formula	symmetry	system	method	remark	result
α-Al₂O₃	R3̄c, #167	V_Al–Ge_Al complex, charge +1, spin 3/2, about C3 symmetry, nucleus: O with 4 Al at 1.86 to 2.04 Å, 2.28 Å from the atom with the most spin, mean of 3 alike	r2SCAN on HSE06 geometries	a state with opposed spins is lower; the ground state is unsure; in a test radical the isotropic part was over 25% off the all-electron value	isotropic part of the ¹⁷O hyperfine tensor -13.2 MHz; anisotropic ¹⁷O hyperfine coupling constant b (A∥ = a + 2b) -9.10 MHz
amorphous In-Zn oxide (In:Zn = 1:3)	-	O atom (bonded to 2 In and 2 Zn at 1.97 to 2.18 Å) (the lower in coupling of 2 such), defect-free, quenched sample 3	HSE06 on r2SCAN geometries	such values missed their lab check; a learned potential made the glass	NQCC C_Q for ¹⁷O -1.78 MHz
the gas-phase dissociative ionization e⁻ + SiHClBr → SiHBr⁺ + Cl + 2 e⁻	-	-	r2SCAN-D4//ωB97X-D3(BJ)	not checked against measurements	thermochemical threshold E_th(0 K) 12.41 eV
the gas-phase dissociative electron attachment e⁻ + OsOCl3 → OsCl3 + O⁻	-	-	r2SCAN-D4//ωB97X-D3(BJ)	not checked against measurements	thermochemical threshold E_th(0 K) 3.95 eV
CH₃NHCHCH₂* → CH₃NHCCH₂* + H* on Ru(0001)	-	-	RPBE//rev-vdW-DF2	-	reaction barrier measured from the adsorbed reactant 0.35 eV; TS energy vs. gas-phase reactant -0.36 eV
amorphous In-Ga oxide (In:Ga = 1:5)	-	H atom (of a hydroxyl; nearest O at 0.967 and 2.27 Å; its O has Ga at 1.89 Å (which has 4 O), Ga at 2.00 Å (5 O)) at interstitial H (charge +1; as a hydroxyl; nearest metals Ga at 2.5 Å, Ga at 2.5 Å, Ga at 2.7 Å, Ga at 2.8 Å and Ga at 3.1 Å)	HSE06 on r2SCAN geometries	such values missed their lab check, which had only other elements; a learned potential made the glass	²H quadrupolar coupling constant (C_Q) 0.292 MHz; quadrupolar asymmetry 0.07
the gas-phase reaction ZnMe(NEtMe) → ZnHMe + MeN=CHMe	-	-	transition-state theory on ωB97M(2)//PBE0-D3(BJ)	not checked against measurements	log10 of the high-pressure-limit unimolecular rate constant k∞ in s⁻¹ at 200 °C -5.7; log10 of the high-pressure-limit unimolecular rate constant k∞ in s⁻¹ at 300 °C -2.4; log10 of the high-pressure-limit unimolecular rate constant k∞ in s⁻¹ at 400 °C 0.0
a single Au adatom on bare wurtzite ZnO(10-10)	-	unreacted with the surface	DFT-PBEsol	the same calculation in r2SCAN+rVV10 missed its lab check	E_b = E_slab + E_atom − E_slab+atom 1.53 eV